DFT results

[rev-vdW-DF2] SiI2N(C(CH3)(NCH3))(CH3)* → Me-amd* + SiI2* on the Co/Si-terminated CoSi(100) surface, Me-amd: N,N'-dimethylacetamidinate (remark: further bonds break past the saddle): N-Si bond length in the transition state (breaking bond) = 2.37 angstrom, imaginary frequency of the transition state (magnitude, rigid slab) = 71 cm⁻¹, q_ads(TS), net Bader charge = -0.51 e, ΔE_ZPE‡ for the forward reaction = -0.04 eV
[rev-vdW-DF2] reaction Si(CH3)2(N(CH3)2)* → N(CH3)2* + Si(CH3)2* on W(110): N-Si bond length in the transition state (breaking bond) = 2.84 angstrom, imaginary frequency of the transition state (magnitude, rigid slab) = 83 cm⁻¹, q_ads(TS), net Bader charge = -0.57 e, ΔE_ZPE‡ for the forward reaction = -0.08 eV
[rev-vdW-DF2] N–Si bond scission of SiN* to N* + Si* over the Si termination of tetragonal MoSi2(112) (remark: the saddle has no imaginary mode on a rigid slab): N-Si bond length in the transition state (breaking bond) = 2.53 angstrom, q_ads(TS), net Bader charge = -1.74 e, ΔE_ZPE‡ for the forward reaction = -0.02 eV
[rev-vdW-DF2] reaction Si(CH3)3(N(C(CH3)(NCH3))(CH3))* → Me-amd* + Si(CH3)3* on Ir(111), Me-amd: N,N'-dimethylacetamidinate: N-Si bond length in the transition state (breaking bond) = 2.21 angstrom, imaginary frequency of the transition state (magnitude, rigid slab) = 155 cm⁻¹, q_ads(TS), net Bader charge = 0.16 e, ΔE_ZPE‡ for the forward reaction = -0.01 eV
[rev-vdW-DF2] elementary step SiCl2N(CH3)2* + * → N(CH3)2* + SiCl2* on Si-terminated Mo3Si(110): N-Si bond length in the transition state (breaking bond) = 2.80 angstrom, imaginary frequency of the transition state (magnitude, rigid slab) = 102 cm⁻¹, q_ads(TS), net Bader charge = -0.91 e, ΔE_ZPE‡ for the forward reaction = -0.06 eV
[rev-vdW-DF2] reaction [CH3][N]1[Si]2[N]([CH3])[C]12[CH3]* → cyclo[C(CH3)(NCH3)N(CH3)Si]* on Ru(10-11) (remark: further bonds break past the saddle): N-Si bond length in the transition state (breaking bond) = 2.21 angstrom, imaginary frequency of the transition state (magnitude, rigid slab) = 72 cm⁻¹, q_ads(TS), net Bader charge = 0.50 e, ΔE_ZPE‡ for the forward reaction = -0.01 eV
[rev-vdW-DF2] the reaction Si(CH3)3(N(C(CH3)(NCH(CH3)2))(CH(CH3)2))* → iPr-amd* + Si(CH3)3* on Co(0001), iPr-amd: N,N'-diisopropylacetamidinate: N-Si bond length in the transition state (breaking bond) = 2.51 angstrom, imaginary frequency of the transition state (magnitude, rigid slab) = 161 cm⁻¹, q_ads(TS), net Bader charge = -0.55 e, ΔE_ZPE‡ for the forward reaction = -0.08 eV
[rev-vdW-DF2] SiCl3N(C(CH3)(NCH(CH3)2))(CH(CH3)2)* → iPr-amd* + SiCl3* on the Si-terminated CoSi2(111) surface, iPr-amd: N,N'-diisopropylacetamidinate (remark: a lower path, on which other bonds change too, may exist): N-Si bond length in the transition state (breaking bond) = 2.08 angstrom, imaginary frequency of the transition state (magnitude, rigid slab) = 46 cm⁻¹, q_ads(TS), net Bader charge = -0.57 e, ΔE_ZPE‡ for the forward reaction = -0.05 eV